First-principles data

crystal & case & functional & remark & result \\
\hline
reaction Hf(N(CH3)2)3(Cp)* → Hf(N(CH3)2)3* + (Cp)* on Si-terminated HfSi(210) (axes b < c < a) & - & RPBE//rev-vdW-DF2 & this method puts whole depositions too far uphill & reaction energy (each species adsorbed separately) -1.31 eV \\
clean GaN(10$\bar{1}$0) & etch step SOCl2(g) → Cl (on 1 Ga) + SOCl (on 1 Ga and 1 N) (SOCl2 breaking its S-Cl bond), in-plane cell area of 0.99 nm² & r2SCAN+rVV10 & not checked against measurements; a lower product lies off this path & reaction energy (from the separated reactants to the product) -3.89 eV \\
splitting of surface-bound PF into adsorbed fluorine and phosphorus atoms on Co/Si-terminated CoSi$_2$(110) & - & rev-vdW-DF2 & not checked against measurements & reaction energy (each species adsorbed separately) -1.24 eV \\
the reaction CH3CH2I* → CH3CHI* + H* on Rh(111) precovered with 1.9 (MeCp) per nm² & 1.57 nm² cell & rev-vdW-DF2 & not checked against measurements; an adsorbed state may be short-lived & reaction energy (each species adsorbed separately) 0.55 eV \\
the reaction TiI4* + Si* → TiI3* + SiI* on Si/Ti-terminated Ti5Si3(0001) & - & RPBE//rev-vdW-DF2 & this method puts whole depositions too far uphill; the program warned about an electronic state & reaction energy (each species adsorbed separately) -1.14 eV \\
pristine GaP(110) surface & etch step (*Br)2(*PH)GaBr → the surface without it + GaBr3(g) (GaBr3 leaving; once the site has reacted with 3 HBr), cell area 1.25 nm² & rev-vdW-DF2//r2SCAN+rVV10 & not checked against measurements & reaction energy (to the separated products) 1.37 eV \\
reaction C6H6* → cyclo[CCHCHCHCHCH]* + H* on Mo/Si-terminated tetragonal MoSi2(110) & - & optB88-vdW//rev-vdW-DF2 & not checked against measurements & reaction energy (each species adsorbed separately) 0.31 eV \\
SiOₓ (amorphous, x = 1.5, cell formula Si$_{44}$O$_{66}$) & reaction Si-Si + HCl → Si-Cl + H-Si of one molecule with one Si-Si bond, lowest-lying among such bonds considered & r2SCAN on r2SCAN+rVV10 geometries & the same calculation in r2SCAN+rVV10 missed its lab check on reaction energies; the glass is a bond-switching model & reaction energy (from the free gas and the empty glass, negative if favourable) -0.88 eV \\
breakdown of RuH$_2$(PF$_3$) already adsorbed on Al/Ru-terminated RuAl(110) into RuH$_2$* and PF$_3$* & - & RPBE//rev-vdW-DF2 & this method puts whole depositions too far uphill; a ligand is bound by another atom than usual & reaction energy (each species adsorbed separately) -0.07 eV \\
bare Co(0001) & reaction AlMe* → Al* + Me* (further dissociation; following AlMe3 → AlMe2* + Me* and then AlMe2* → AlMe* + Me*; the grafted Al is bonded to three Co of the surface), 0.84 nm² cell & rev-vdW-DF2//r2SCAN+rVV10 & not checked against measurements & reaction energy 0.74 eV \\
bare Si0.5Ge0.5(100), with buckled dimers (p(2×2)) & etch step (*GeI)(*Si)2SiI → (*Si)2SiI2 + *Ge (I moving from its neighbour; once the site has reacted with 1 I2), 1.22 nm² cell & RPBE//r2SCAN+rVV10 & not checked against measurements; one random arrangement of the alloy; other bonds change too & reaction energy (to the product, at the best site found) 2.82 eV \\
otherwise clean GaAs(001)-β2(2×4) & reaction PH2* + H* → PH* + H2(g) (elimination from an adsorbed fragment; the group's H leaves with the other site's H) at a threefold atom at the trench's edge and the dimer atom that it bears (Ga-PH2 and As-H), 2.55 nm² cell & r2SCAN+rVV10 & not checked against measurements; the path's product lies well above the lowest & reaction energy (to the separated products) 1.56 eV; reaction energy (to the adsorbed products, before desorption) 1.49 eV; desorption energy of the gaseous product 0.07 eV \\